Calculated properties

With r2SCAN meta-GGA, we obtain for a vacancy of Ti in amorphous TiN (mean over sites) (remark: not checked against measurements; a learned potential made the glass; sites were chosen for an easy hop of the host's atom) a vacancy migration barrier via a neighboring Ti atom of 1.34 eV.